Computed values

formula & symmetry & system & method & remark & result \\
\hline
chromium niobate & C2/m, no. 12 & evaluated at temperature T = 300 K & r2SCAN+U & - & lattice thermal conductivity 21 W/(m K); isotopically pure lattice thermal conductivity 21 W/(m K); lattice thermal conductivity in 100 nm grains 11 W/(m K); lattice thermal diffusivity 8.8 mm²/s; isochoric heat capacity 2.41 MJ/(m³ K); heat capacity weighted anharmonic linewidth percent of frequency 0.96 \\
NbTe4 & P4/mcc & electrons & r2SCAN with spin–orbit coupling & The undoped crystal's own electrons and holes change the coefficient by 10 μV/K or more up to 10²¹ per cm³ at 300 K, up to 10²¹ at 600 K and up to 10²¹ at 900 K, and the second set's often at heavier doping and lower temperature too. Those values hang on the overlap, and on giving electrons and holes the same relaxation time. r2SCAN can close a real gap. HSE06 gives these bands no gap & Seebeck coefficient at 900 K (doping 1e+18 per cm³) -20 μV/K; Seebeck coefficient at 900 K (doping 1e+19 per cm³) -20 μV/K; Seebeck coefficient at 900 K (doping 1e+20 per cm³) -19 μV/K; Seebeck coefficient at 900 K (doping 1e+21 per cm³) -11 μV/K \\
FPS$_2$ & Pnna, no. 52 & - & r2SCAN+rVV10 & - & mean on site force constant (P) 430 N/m; mean on site force constant (S) 185 N/m; mean on site force constant (F) 189 N/m \\
AgBaS$_4$V & P2$_1$/m, no. 11 & - & HSE06 with spin–orbit coupling & - & undoped carriers of each sign (900 K) 4.7e+15 per cm³ \\
MnO$_6$Sc$_2$V & P1, no. 1 & - & r2SCAN+U and HSE06 & - & highest polar longitudinal frequency 775 cm-1 \\
ordered ZnSe$_{0.25}$S$_{0.75}$ & P-43m, no. 215 & - & r²SCAN & - & mean linear thermal expansion (1000 K) 8.5 ppm/K; mean linear thermal expansion (1300 K) 8.6 ppm/K \\
As$_2$Cs$_2$O$_8$Th & I4$_1$/amd, no. 141 & - & r²SCAN & - & strongest infrared line 780 cm-1; strongest infrared line's intensity 3655 km/mol; total infrared intensity 8239 km/mol; highest polar longitudinal frequency 880 cm-1 \\
Be$_2$Te$_3$Zn & Cc, no. 9 & evaluated at temperature T = 300 K & r²SCAN & - & lattice thermal conductivity 17 W/(m K); isotopically pure lattice thermal conductivity 19 W/(m K); lattice thermal conductivity in 100 nm grains 6.7 W/(m K); lattice thermal diffusivity 12 mm²/s; isochoric heat capacity 1.49 MJ/(m³ K); heat capacity weighted anharmonic linewidth percent of frequency 0.52 \\